Simulation summary

Task: estimate the r2SCAN+rVV10 result for tilasite (CaMgAsO4F).
Answer: formation energy -2.78 eV/atom